Simulation summary

(0 1 0) CaRb2SiO4 surface in Pca21, No. 29 by r²SCAN -> E_surf 0.97 J/m²
(0 0 1) SnCs2TeSe2 surface in C2/m, No. 12 by r²SCAN -> E_surf 0.14 J/m²
(0 1 0) Ir3MgO6 surface in P21, No. 4 by r²SCAN -> E_surf 1.47 J/m²
(1 1 0) cubic antiperovskite Ca3SiO surface by r2SCAN+rVV10 -> E_surf 0.99 J/m²
N-apatite (Gd5Si3O12N), (10-11) surface by r²SCAN -> E_surf 1.26 J/m²
(01-11) B14As3P11 surface in P3m1, No. 156 by r2SCAN+rVV10 (remark: may be polar) -> E_surf 1.85 J/m²
Ac3Sb2N in Pnma, (001) surface by r²SCAN -> E_surf 0.67 J/m²
(20-25) B13C2 surface in R-3m, No. 166 by r²SCAN -> E_surf 2.86 J/m²